{"compound": "V8Ti5", "space_group": "R-3m", "system": "neutral interstitial O atom, calculated in a cell of 52 atoms", "method": "HSE06", "near-Fermi-level density of states (DOS, window half-width ≈ 0.4 eV) [states/eV per atom]": 0.987}
{"compound": "SnCdGe2O6", "space_group": "C2/c", "method": "HISS", "calculated energy gap [eV]": 2.53}
{"compound": "Ga3BN2P2", "space_group": "P3m1", "system": "(11-20) surface, 8.3 Å film", "method": "r2SCAN", "surface energy γ [J m-2]": 0.46}
{"compound": "SnIrMnTi", "space_group": "F-43m", "system": "neutral Ir-on-Sn antisite defect, 32-atom cell, μ_i = μ_i(pure element)", "method": "PBEsol", "remark": "doubtful", "defect formation enthalpy ΔH_f [eV]": 1.16}
{"compound": "(100)-oriented CuPtZr4 surface", "space_group": "I422", "system": "film thickness 13.3 Å", "method": "PBEsol", "workfunction [eV]": 3.38}
{"compound": "Ga2TiZr5C2", "space_group": "Amm2", "method": "SevenNet-l3i5 (machine-learned potential)", "formation enthalpy [eV per atom]": -0.70}
{"compound": "ZrLi2F6", "space_group": "P-31m", "method": "r2SCAN", "calculated energy gap [eV]": 7.50}
{"compound": "IrZr10Sb5", "space_group": "C2", "method": "r2SCAN+SOC", "near-Fermi-level density of states (DOS, window half-width ≈ 0.4 eV) [states/eV per atom]": 0.726}